DFT results

* Ga2Ir3Sr (space group P6/mmm, hexagonal): DFT-HSE06 (remark: doubtful) DOS near E_F (about ±0.2 eV) 0.507 states/eV per atom